Q: What does HSE06 give for a K substitutional on Cs (K<sub>Cs</sub>) in Cs<sub>2</sub>MoF<sub>6</sub> (space group P-3m1) (sublattice concentration 1/6)?
A: The total magnetization of the cell is 6 Bohr magnetons and the largest on-site spin moment is 1.258 Bohr magnetons.

Task: estimate the LDA result for a neutral Cs vacancy (Vac<sub>Cs</sub>) in Cs<sub>2</sub>V<sub>5</sub>O<sub>13</sub> (space group I4mm) (40-atom supercell).
Answer: total magnetization of the cell 1 Bohr magnetons and largest on-site spin moment 0.323 Bohr magnetons

Task: estimate the r²SCAN result for a neutral Ga-on-As antisite (next to 1 Al and 3 Ga) in Ga2Al4As3Sb3 (space group P3m1) (48-atom cell) (remark: doubtful: the moment doesn't fit the electron count, so bands are partly filled on this k-mesh).
Answer: total magnetization of the cell 1.775 Bohr magnetons and largest on-site spin moment 0.286 Bohr magnetons

Q: What does BLYP give for a Ru substitutional on Ta (Ru<sub>Ta</sub>) (site 1 of 2) in β-bismuth tantalate (sublattice concentration 1/4)?
A: The total magnetization of the cell is 3 Bohr magnetons.